Calculated properties

We ran harmonic transition-state theory on RPBE//rev-vdW-DF2 on the reaction of adsorbed MoO2I2 with adsorbed H to give adsorbed MoO2I and adsorbed HI on Mo(110) pre-covered with 10.7 H atoms per nm² (supercell area of 1.12 nm²) (remark: it may split as it lands; only an estimate, as no saddle converged; may be too fast, as any rise to the separated fragments isn't counted) and found that its log10 of the forward rate constant in s⁻¹ at 200 °C, per site at unit coverages is -9.5, its log10 of the forward rate constant in s⁻¹ at 300 °C, per site at unit coverages is -5.5 and its log10 of the forward rate constant in s⁻¹ at 400 °C, per site at unit coverages is -2.7.

We ran harmonic transition-state theory on r²SCAN+rVV10//rev-vdW-DF2 on the reaction Ru(CH2CHCHCH2)(PhEt)* + O* → Ru(PhEt)* + CH2CHCHCH2O* on Ru(10-15) (PhEt: ethylbenzene) (remark: the same calculation in rev-vdW-DF2 missed its lab check on barriers; only an estimate, as no saddle converged) and found that its log10 of the forward rate constant in s⁻¹ at 200 °C, per site at unit coverages is 0.9, its log10 of the forward rate constant in s⁻¹ at 300 °C, per site at unit coverages is 2.9, its log10 of the forward rate constant in s⁻¹ at 400 °C, per site at unit coverages is 4.3 and its lg(k_rev/s⁻¹) at 300 °C, site-normalised, unit coverages is -2.9.

When the reaction Rh(MeCp)* + O* → Rh* + cyclo[C(CH3)(O)CHCHCHCH]* on Rh(211) is calculated with harmonic transition-state theory on rev-vdW-DF2 (remark: this method missed its lab check on barriers; the saddle is only one stage's, and another may be higher; a much lower path may exist; DFT didn't follow the whole path), the log10 of the forward rate constant in s⁻¹ at 200 °C, per site at unit coverages is -9.9, the log10 of the forward rate constant in s⁻¹ at 300 °C, per site at unit coverages is -5.9, the log10 of the forward rate constant in s⁻¹ at 400 °C, per site at unit coverages is -3.1 and the lg(k_rev/s⁻¹) at 300 °C, site-normalised, unit coverages is 4.2.